Simulation summary

formula  space group  system  theory  minimum Mo–C distance at maximum stress among atoms that are neighbors in the unstrained crystal [Å]  length of the longest original Mo–C bond at the stress maximum [Å]
Mo2C  Pbcn, #60  ζ-Fe2N-type structure (a < c < b), uniaxial tension along [100], other stresses relaxed  DFT (r2SCAN)  2.11  2.16